Computed values

Crystal, Space group, Method, Remark, Computed energy band gap [eV], experiment
BaP₈, No. 2, HSE06, -, 1.44, -
Rb2KInF6, Fm-3m, HSE06, -, 7.52, -
BeCdGe2As4, I-4, DD-RSH-CAM with spin-orbit coupling, -, 0.90, -
PbS3, Aea2, HSE06, -, 1.81, -
PbSnO4, Cmmm, HSE06, -, 1.21, -
orthorhombic perovskite samarium orthoferrite, -, HSE06, 4f levels left out, 3.62, optical gap 2.06 eV
Zn₄Rh₃Ni, No. 123, r2SCAN, -, 0.00, -
Ag2CdGeTe4, I-4, HSE06, -, 0.78, -